DFT results

Si(100)-(2×1):H (one H per dimer atom), reaction Si-H* + SiH3(NSi2H6) → Si-NSi2H6* + SiH4 (ligand's swap with surface hydrogen), calculated in a cell of 1.18 square nanometers
functional: transition-state theory on HSE06-D3(BJ)//r²SCAN+rVV10 with a ωB97M-V cluster correction
remark: not checked against measurements
log10(r/s⁻¹) per free site from the gas at 1 Torr and 100 °C: -16.6
log10(r/s⁻¹) per free site from the gas at 1 Torr and 200 °C: -13.3
log10(r/s⁻¹) per free site from the gas at 1 Torr and 300 °C: -11.1
log10(r/s⁻¹) per free site from the gas at 1 Torr and 400 °C: -9.6
base-10 log of the elementary-step rate constant, in s⁻¹, from the adsorbed initial state at 100 °C: -11.8
base-10 log of the elementary-step rate constant, in s⁻¹, from the adsorbed initial state at 200 °C: -7.0